First-principles data

ferroelectric orthorhombic hafnium dioxide, H–vacancy complex (H_i–Vac_Hf)
functional: HSE06
remark: the host may rearrange around v_Hf–H_i(+2); a lower state of v_Hf–H_i(+2) may be missing; v_Hf(0) can rearrange into a lower defect; the host may rearrange around v_Hf(0); v_Hf can rearrange into a lower defect
binding energy of the complex for Vac_Hf[0] + H_i[+] + h⁺ → (Vac_Hf–H_i)[2+] (energy released on pairing): 1.64 eV

theta-aluminium oxide, H–Hf complex (H_i–Hf_Al)
functional: r²SCAN
binding energy of the complex for Hf_Al[+] + H_i[+] → (Hf_Al–H_i)[2+] (energy released on pairing): -0.56 eV
binding energy of the complex for Hf_Al[+] + H_i[−] → (Hf_Al–H_i)[0] (energy released on pairing): 1.31 eV
binding energy of the complex for Hf_Al[0] + H_i[−] → (Hf_Al–H_i)[−] (energy released on pairing): 0.79 eV
binding energy of the complex for Hf_Al[−] + H_i[−] → (Hf_Al–H_i)[2−] (energy released on pairing): 0.08 eV

monoclinic zirconium oxide, F–Mg complex (F_i–Mg_Zr)
functional: HSE06
remark: Mg_Zr–F_i can rearrange into a lower defect; F_i can rearrange into a lower defect
binding energy of the complex for Fermi level in the middle of the gap (energy released on pairing): -0.05 eV
binding energy of the complex for Fermi level at the conduction band minimum (energy released on pairing): -0.05 eV

α-quartz silicon(IV) oxide (P3221, trigonal), vacancy–Zr complex (Vac_Si–Zr_Si)
functional: HSE06
remark: a lower state of Zr_Si–v_Si(+1) may be missing; Zr_Si–v_Si can rearrange into a lower defect
binding energy of the complex for Fermi level at the valence band maximum (energy released on pairing): 3.56 eV